{"compound": "KTaO3 with the perovskite structure", "system": "(111) film, +2% epitaxial strain, Cm phase", "method": "r2SCAN+rVV10", "remark": "not checked against measurements", "O weight at the valence band maximum (VBM)": 1, "Ta weight at the conduction band minimum (CBM)": 0.92, "O weight at the conduction band minimum (CBM)": 0.05}
{"compound": "hexagonal La2O3", "system": "(Y(La)–V(O)) defect complex, charge -1, spin 1/2, on the O site with 6 La at a mean 2.73 Å, about C1 symmetry, nucleus: La with 7 O at 2.31 to 2.77 Å, 3.96 Å from the atom with the most spin", "method": "HSE06", "remark": "this charge is never the stable one; the defect's images may have set the spin's place; the isotropic part lacks core polarization", "lanthanum-139 principal hyperfine constant closest to zero [MHz]": 13.8, "intermediate-magnitude principal value of the ¹³⁹La hyperfine tensor [MHz]": 14.4, "largest-magnitude principal value of the HFC tensor A(¹³⁹La) [MHz]": 15.0}